Crystal; Symmetry; Case; Method; Remark; Result
porous low-k organosilicate glass (SiCOH) with two methyl groups per three Si atoms (simulated as Si₂₇C₁₈O₄₅H₅₄); -; reaction Si-O + CH3OH → Si-OCH3 + H-O of one molecule with one Si-O bond, at a typical Si–O–Si linkage of 143°, breaking bond 1.61 Å, target Si bonded to 4 O, leaving O to 2 Si; r²SCAN on r²SCAN+rVV10 geometries; "the same calculation in r2SCAN+rVV10 missed its lab check on reaction energies; the glass is a bond-switching model"; energy change on reaction, starting from the free gas and the gas-free glass (negative when favoured) 0.29 eV
gas-phase dissociation NbF4(OiPr) → NbF4 + OiPr; -; -; r²SCAN-D4//ωB97X-D3(BJ); not checked against measurements; 0 K bond dissociation energy 4.07 eV
monolayer boron phosphide on a polar monolayer of α-In2Se3-type Ga2Se3; -; 2×2 on √3×√3 cells, rotated by 30°, the polar layer strained to fit, as the polar layer's dipole switches from away from boron phosphide to toward it; rev-vdW-DF2 with spin-orbit coupling; not checked against measurements; "change in the valence band offset (boron phosphide's edge minus the polar layer's) -0.944 eV; change in the conduction band offset (boron phosphide's edge minus the polar layer's) -1.454 eV; change in the mean electrostatic potential at boron phosphide's atoms relative to the polar layer's 0.967 V"
shorted thin-film capacitor of wurtzite-structured Al₀.₆₇Sc₀.₃₃N(0001) with Ti-terminated TiN(111) as top and bottom electrodes; -; 8 cation planes thick, ordered alloy with zigzag chains of the rarer cation, rock-salt TiN strained to fit the film, single domain, with 1/3 O added for each outermost cation at its top interface, polarized away from the top interface; PBEsol on r²SCAN+rVV10 geometries; "not checked against measurements; the electrode is strained by up to 5.6%; an interface reacted; includes any change in the interface's reconstruction"; excess-oxygen formation energy at the initially stoichiometric interface (uncorrected, chemical potential set by O₂ at 0 K) -4.14 eV per O added
cubic Y2O3; Ia-3; Ca on Y's site next to Ge on Y's site, charge +2, spin 1, on the Y site with 6 O at a mean 2.28 Å and the Y site with 6 O at a mean 2.28 Å, about C1 symmetry, nucleus: Ca with 6 O at 2.30 to 2.68 Å, part of the defect, 2.38 Å from the atom with the most spin; r²SCAN on HSE06 geometries; -; "⁴³Ca nuclear quadrupole coupling constant -4.53 MHz; net unpaired spin inside the atomic Voronoi polyhedron -0.004 electrons"
the reaction SiH(CH3)2* → Si(CH3)2* + H* on Pt(111); -; -; RPBE//rev-vdW-DF2; not checked against measurements; ΔrE for separately adsorbed species -0.99 eV
amorphous ZrO2 on amorphous Al2O3; -; "O atom (bonded to 1 Al at 1.86 Å and 2 Zr at 2.09 to 2.14 Å; 2.3 Å from the defect's centre; 0.1 Å into the amorphous ZrO2 from the interface) at an O vacancy (charge +2; 1.8 Å into the amorphous ZrO2 from the interface) in a stack"; HSE06 ΔSCF; "atoms' shifts narrowly missed their lab check; one small model of the interface; includes a wider rearrangement of the stack"; ΔBE(O 1s) vs. the interior mean of defect-free amorphous ZrO₂ 1.03 eV
reaction Ir(hfac)(CO)2(g) + O2(g) → Ir(s) + CF3CHO(g) + 3/2 CF2O(g) + 7/2 CO(g); -; hfac: hexafluoroacetylacetonate; optB88-vdW//rev-vdW-DF2; this method missed its lab check, putting depositions too far uphill; "E_elec(products) − E_elec(reactants) -0.47 eV; Gibbs reaction energy at 200 °C, all gases at 1 bar each -3.96 eV; Gibbs reaction energy at 300 °C, all gases at 1 bar each -4.62 eV; Gibbs reaction energy at 400 °C, all gases at 1 bar each -5.27 eV"
amorphous In-Zn-O with In:Zn = 1:5; -; "Zn atom (with a share of the trapped electrons; neighbours O at 1.98, 2.05 and 2.12 Å; nearest metal Zn at 2.37 Å; 2.39 Å from the defect) at interstitial H (charge -1; as a hydroxyl; nearest metals Zn at 2.4 Å, Zn at 2.5 Å, Zn at 2.7 Å, Zn at 2.8 Å and Zn at 2.8 Å)"; HSE06 ΔSCF on r²SCAN geometries; "not checked against measurements; a learned potential made the glass; it may ionize in a larger cell; metals trap two of the electrons, and in HSE06 such forms are almost never as stable as charge +1; without the cell's charged background, about 0.2 eV higher per unit of positive charge"; XPS chemical shift ΔEb of the Zn 2p level relative to its mean in the defect-free film -0.10 eV
cubic Sc2O3; Ia-3; Al on Sc's site next to interstitial H, in its lowest form at each charge; r²SCAN; not checked against measurements; "lowest eigenvalue of the elastic dipole tensor in charge state +1, with the Fermi level at the VBM (positive for lattice expansion) -8.8 eV; elastic dipole tensor, middle principal component, q = +1, EF at VBM, positive if the defect expands the lattice -6.8 eV; largest eigenvalue of the defect force-dipole tensor at charge +1, with the Fermi level at the valence band edge (positive when the defect expands the lattice) -3.8 eV"
gaseous TiH3(SH); -; name: trihydrido(sulfanyl)titanium; G0W0@ωB97X-D3(BJ)//ωB97X-D3(BJ); not checked against measurements; "IE of occupied level 1, numbered from the top with degenerate levels merged 10.6 eV; IE of occupied level 2, numbered from the top with degenerate levels merged 11.3 eV; IE of occupied level 3, numbered from the top with degenerate levels merged 11.3 eV; IE of occupied level 4, numbered from the top with degenerate levels merged 12.2 eV; IE of occupied level 5, numbered from the top with degenerate levels merged 14.5 eV; IE of occupied level 6, numbered from the top with degenerate levels merged 22.4 eV"
a-InGaZnO₄ cooled at a rate of 3 × 10¹² K/s; -; "O atom (of a hydroxyl; neighbours Ga at 1.83 Å (which has 4 O), Zn at 1.97 Å (5 O); H at 1.002 Å; 1.0 Å from the defect) at interstitial H (charge -1; as a hydroxyl; nearest metals Ga at 2.4 Å, Zn at 2.4 Å, In at 2.5 Å, In at 2.8 Å and Ga at 3.3 Å)"; LAK on r²SCAN geometries; "such values missed their lab check; a learned potential made the glass; it may ionize in a larger cell; metals trap two of the electrons, and in HSE06 such forms are almost never as stable as charge +1; includes a lasting rearrangement of the glass"; "nuclear quadrupole coupling constant C_Q of ¹⁷O 5.74 MHz; EFG asymmetry parameter η 0.68"
m-HfO₂(001) (hydroxylated, 7.6 bridging OH per nm²); -; ordered monolayer of the aminosilane C22H49NSi (O-H* + R-SiMe2(NMe2) → O-SiMe2R* + HNMe2, R = octadecyl), Γ = 2.53 molecules nm⁻², 2/cell; optB88-vdW on rev-vdW-DF2 geometries; "this kind of calculation missed its lab check; such changes were mostly too negative"; ΔΦ (vacuum level shift, no band bending) -0.33 eV
cubic In₂O₃; -; vanadium incorporated on the indium sublattice, charge 0, spin 1, on the In site with 6 O at a mean 2.19 Å, about C2 symmetry, nucleus: In with 6 O at 2.13 to 2.24 Å, 3.82 Å from the atom with the most spin, mean of 2 alike; PBEsol on HSE06 geometries; the isotropic part lacks core polarization; "isotropic hyperfine coupling constant a_iso for ¹¹⁵In 39.7 MHz; b(¹¹⁵In) (A∥ = a + 2b) 0.55 MHz"
RuO₂; P4₂/mnm, no. 136; S at a vacancy trap on the O sublattice, S coordinated by 3 Ru and 1 O, vacancy formation energy included, S referenced to S₂ gas and removed O to elemental O; PBEsol on rescaled r²SCAN geometries; "not checked against measurements; run without spin, though r2SCAN would give the crystal moments"; "solution energy without ZPE correction 2.07 eV; impurity solution energy after r2SCAN zero-point correction 2.13 eV"
adsorbate-free Ni(111) surface; -; ordered monolayer of the amine C8H19N (R-NH2 → RNH2*, R = octyl), Γ = 4.81 molecules nm⁻², 1/cell; optB88-vdW on rev-vdW-DF2 geometries; "not checked against measurements; uncertain by about 0.2 μB"; spin moment change Δms of the FM slab on coating -0.2 μB per molecule